First-principles data

Task: estimate the DFT-PBEsol result for the BaBF₅(100) surface [No. 31] (slab thickness = 12.4 Å).
Answer: ionisation energy 8.16 eV

Task: estimate the DFT-r2SCAN result for a (101̄0)-cut slab of YLi₃As₂ (film thickness ~11 Å, plane indexed on the ordered lattice, Na replacing the outermost Li atoms).
Answer: ionisation energy 3.03 eV

Task: estimate the HSE12s result for the Al₄Cu₂Ir₂Ru(100) surface [No. 119] (slab thickness = 4.0 Å).
Answer: ionisation energy 4.47 eV

Q: What does DFT-r2SCAN give for Se substituting for O (site 2 of 2) in a sheet of Co2TeO3Cl2 (1 in 12) (remark: doubtful)?
A: The ionisation energy is 6.55 eV.

Task: estimate the OFR2 result for the SnTa₂O₆(110) surface [No. 12] (slab thickness = 14.1 Å).
Answer: ionisation energy 5.47 eV

Q: What does DFT-PBEsol give for the Ce₂N₂Se(101̄1) surface [No. 164] (slab thickness = 12.1 Å)?
A: The ionisation energy is 2.75 eV.

Task: estimate the DFT-HSE06 result for the Sr₂CN₂F₂(112̄0) surface [No. 164] (slab thickness = 4.0 Å).
Answer: ionisation energy 5.27 eV

Task: estimate the rVV10 result for an atomically thin sheet of SnZrS₃Se [No. 31] (2-layer-thick film) (remark: doubtful).
Answer: ionisation energy 6.40 eV

Task: estimate the DFT-PBEsol result for the KHS(112̄0) surface [No. 160] (slab thickness = 4.9 Å).
Answer: ionisation energy 5.05 eV

Q: What does DFT-r2SCAN give for the (001) surface of TlCl [Fm-3m] (15.8 Å film)?
A: The ionisation energy is 5.54 eV.

Q: What does MS1 give for an atomically thin sheet of AlInSe₃ (remark: doubtful)?
A: The ionisation energy is 6.41 eV.

Task: estimate the DFT-PBEsol result for the RhLiRb₂Br₆(112̄0) surface [No. 164] (slab thickness = 7.3 Å).
Answer: ionisation energy 5.61 eV

Task: estimate the r2SCAN+SOC result for the ZrK₂F₆(010) surface [No. 15] (slab thickness = 11.4 Å).
Answer: ionisation energy 7.55 eV

Q: What does DFT-HSE06 give for the AgBaI₃(001) surface [No. 12] (slab thickness = 10.2 Å)?
A: The ionisation energy is 6.48 eV.

Task: estimate the DFT-PBEsol result for the ScRbGeCl₆(112̄0) surface [No. 149] (slab thickness = 10.0 Å).
Answer: ionisation energy 6.55 eV

Task: estimate the DFT-r2SCAN result for the Eu₂H₃Br(112̄0) surface [No. 164] (slab thickness = 5.9 Å).
Answer: ionisation energy 1.88 eV

Q: What does DFT-r2SCAN give for the Cu₂SiS₃(010) surface [No. 43] (slab thickness = 16.5 Å)?
A: The ionisation energy is 5.39 eV.

Task: estimate the DFT-r2SCAN result for selenium substituting for iodine in a sheet of ZrS₂I₂ (1 out of 12).
Answer: ionisation energy 6.31 eV

Task: estimate the WC result for the Cu₂TeSe₃(010) surface [No. 9] (slab thickness = 5.7 Å).
Answer: ionisation energy 4.84 eV

Task: estimate the DFT-PBEsol result for the Mg₃SSe₂(100) surface [No. 71] (slab thickness = 5.7 Å).
Answer: ionisation energy 4.61 eV

Task: estimate the DFT-r2SCAN result for the Cd₂Cs₂SPo₂(010) surface [No. 12] (slab thickness = 4.7 Å).
Answer: ionisation energy 4.70 eV

Q: What does DFT-r2SCAN give for the (010) surface of Ga3BNAs3 [Cm] (3.7 Å film)?
A: The ionisation energy is 5.54 eV.

Q: What does MS1 give for a sheet of MgI2 [R-3m] (2 layers)?
A: The ionisation energy is 6.67 eV.

Q: What does HSE12+SOC give for an atomically thin sheet of BaSbSe₂F [No. 14] (2-layer-thick film)?
A: The ionisation energy is 6.13 eV.